First-principles data

compound & symmetry & case & functional & ionization potential [eV] \\
\hline
V₂TiO₄ & Fd-3m & (311) surface plane, terminated by 4 O over Ti, 3 V, Ti, 4 O and V, from the bulk band edges & DFT-HSE06 & 4.32 \\
orthorhombic perovskite strontium hafnium oxide & Pnma & (100) surface plane, terminated by 2 O over SrO, from the bulk band edges & DFT-r2SCAN & 6.59 \\